Compound & Symmetry & Case & Method & Remark & Result \\
\hline
aluminium nitride & - & $\mathrm{Mn_{Al}}$ defect, spin-polarized, total moment 2 μB at charge state +2 and 3 μB at charge state +1 & HISS & such values missed their lab check & spectral width of the emission at T = 0 K (e⁻ capture, initial q = +2) 0.68 eV \\
tetragonal strontium titanium trioxide & I4/mcm & $\mathrm{Ir_{Ti}}$ defect, spin-polarized, total moment 1 μB at charge state 0 and 0 μB at charge state -1 & HSE06 hybrid DFT & depends on the cell's size; may include a distortion of the host itself; such energies were too low in their lab check & vertical emission energy for recombination of a conduction band electron with the defect in charge state 0 0.68 eV; vertical optical ionization energy, electron to the conduction band, initial charge state -1 2.28 eV; vertical luminescence energy for valence-band hole capture, initial defect charge -1 1.08 eV; vertical absorption energy for exciting a valence band electron to the defect at charge 0 2.68 eV \\